Computed values

DFT-r2SCAN predicts that Ge2Ni2SeTe [#4] has a ⟨dNN⟩ (Ni site, 6-fold coordination) of 2.462 Å.